Calculated properties

CaMn2NP, (100) film, about 7 Å thick (on the ordered crystal's own axes), with Zn for the outermost Mn
functional: PBEsol
DOS within ~0.2 eV of EF: 0.644 states/eV per atom
spin polarization P close to the Fermi level: -11.05 %
maximum spin magnetic moment on a single atom: 0.563 μ_B

Mg-La-Al compound MgLa3Al2 (#123), (110) slab, 10.6 Å film
functional: r2SCAN
DOS within ~0.2 eV of EF: 0.846 states/eV per atom

Co-Cu-Al compound CoCu3Al4 (#123), (110) slab, 4.1 Å film
functional: r2SCAN
DOS within ~0.2 eV of EF: 0.272 states/eV per atom
maximum spin magnetic moment on a single atom: 1.339 μ_B

hafnium molybdenum nitride Hf5MoN6 (#189), (10-10) slab, 13.8 Å film
functional: r2SCAN+SOC
DOS within ~0.2 eV of EF: 0.399 states/eV per atom